First-principles data

## anatase-structured TiO₂–GeO₂ ordered as a (001) superlattice, alternating 2 and 1 cation layers, stress-free, space group C2/c, axes of the ideal anatase cell with a ≤ b
DFT-LDA results
remark: not checked against measurements
a-axis lattice constant: 3.676 Å
length of lattice vector b: 3.676 Å
lattice parameter c: 9.626 Å
volume per f.u.: 32.51 Å^3
maximum angular distortion of the unit cell from 90°: 1.1 deg

## Pca2₁ ZrO₂ with 3.12% Y on cation sites and 1.56% Cl on anion sites, fully relaxed, single Zr₃₁YO₆₃Cl SQS
HSE results
remark: not checked against measurements
a-axis lattice constant: 5.293 Å
unit-cell dimension along the b axis: 5.084 Å
lattice constant c: 5.104 Å

## cubic NbN [Fm3̄m], at a constant hydrostatic pressure of 8 GPa
RPBE results
remark: in r2SCAN the structure is unstable, or nearly so, even before it's strained
cell parameter a: 4.404 Å
observed: NbN (NaCl type, Fm-3m) at ambient pressure: a = 4.37 Å

## perovskite-type BaTiO₃/CaTiO₃ superlattice with (111) interfaces, alternating 3 and 1 cation layers, stress-free, space group P1, pseudocubic axes with a ≤ b ≤ c
r²SCAN+rVV10 results
remark: not checked against measurements
a-axis lattice constant: 3.930 Å
length of lattice vector b: 3.937 Å
lattice parameter c: 4.053 Å
volume per f.u.: 62.71 Å^3
average inter-octahedral bond angle at the shared anions: 171.4 deg
maximum angular distortion of the unit cell from 90°: 0.2 deg